rev-vdW-DF2 predicts that solid Hf2(C8H20N2Si)4 (C8H20N2Si has SMILES CC(C)[N-][Si](C)(C)[N-]C(C)C) (molecular crystal, space group P21/c, Z = 4 in the primitive cell, hypothetical structure based on the Zr analogue) has a mean Hf-N bond length of 2.182 Å, a mean bridged Hf-Hf distance of 3.487 Å, a shortest intermolecular H-H contact of 2.02 Å, a shortest intermolecular C-H contact of 2.73 Å and a shortest intermolecular C-C contact of 3.50 Å.